[GGA-PBEsol] CoNiPt2Si4 (Pm): shortest distance from Co to its first shell of neighbours = 2.263 Å, longest distance from Co to its first shell of neighbours = 2.402 Å
[GGA-PBEsol] Co4HfSi4Zr (C2/m): shortest distance from Co to its first shell of neighbours = 2.212 Å, longest distance from Co to its first shell of neighbours = 2.222 Å
[GGA-PBEsol] Co2Ge4NiPd (Pm): shortest distance from Co to its first shell of neighbours = 2.269 Å, longest distance from Co to its first shell of neighbours = 2.866 Å
[GGA-PBEsol] CoAu2Ag (C2/m): shortest distance from Co to its first shell of neighbours = 2.681 Å, longest distance from Co to its first shell of neighbours = 2.852 Å
[GGA-PBEsol] Ru3RhCo2Al6 (Cm): shortest distance from Co to its first shell of neighbours = 2.496 Å, longest distance from Co to its first shell of neighbours = 2.560 Å
[GGA-PBE] CoFeO8W2 (P2): shortest distance from Co to its first shell of neighbours = 2.073 Å, longest distance from Co to its first shell of neighbours = 2.131 Å
[r²SCAN] CoGe2Ni3Si2 (Pm): shortest distance from Co to its first shell of neighbours = 2.236 Å, longest distance from Co to its first shell of neighbours = 2.833 Å
[GGA-PBEsol] CoFe7 (P2/m): shortest distance from Co to its first shell of neighbours = 2.417 Å, longest distance from Co to its first shell of neighbours = 2.420 Å
[GGA-PBE] CoFe (C2/m): shortest distance from Co to its first shell of neighbours = 2.429 Å, longest distance from Co to its first shell of neighbours = 2.480 Å
[GGA-PBE] Al6CoNi5 (P2/m): shortest distance from Co to its first shell of neighbours = 2.483 Å, longest distance from Co to its first shell of neighbours = 2.486 Å
[GGA-PBEsol] CoNiSi4 (C2/m): shortest distance from Co to its first shell of neighbours = 2.278 Å, longest distance from Co to its first shell of neighbours = 2.309 Å
[GGA-PBEsol] B8CoFe5Ni2 (Pm): shortest distance from Co to its first shell of neighbours = 2.087 Å, longest distance from Co to its first shell of neighbours = 2.123 Å
[rev-vdW-DF2] CoAgTe4 (P2/m): shortest distance from Co to its first shell of neighbours = 2.543 Å, longest distance from Co to its first shell of neighbours = 2.585 Å
[GGA-PBEsol] CoFeNiPt (Pm): shortest distance from Co to its first shell of neighbours = 2.464 Å, longest distance from Co to its first shell of neighbours = 2.838 Å
[GGA-PBE] CoFe5Ni4 (C2/m): shortest distance from Co to its first shell of neighbours = 2.502 Å, longest distance from Co to its first shell of neighbours = 2.551 Å
[GGA-PBEsol] B4CoFe2Ni (Pm): shortest distance from Co to its first shell of neighbours = 2.087 Å, longest distance from Co to its first shell of neighbours = 2.128 Å
[GGA-PBEsol] Co5Pd2 (C2/m): shortest distance from Co to its first shell of neighbours = 2.368 Å, longest distance from Co to its first shell of neighbours = 2.761 Å
[GGA-PBE] CoPd3GeSi3 (Pm): shortest distance from Co to its first shell of neighbours = 2.320 Å, longest distance from Co to its first shell of neighbours = 2.477 Å
[GGA-PBEsol] CoMg6Ni2 (P2): shortest distance from Co to its first shell of neighbours = 2.560 Å, longest distance from Co to its first shell of neighbours = 2.664 Å
[GGA-PBE] Co2Ge8Ni3Pd3 (Pm): shortest distance from Co to its first shell of neighbours = 2.387 Å, longest distance from Co to its first shell of neighbours = 2.953 Å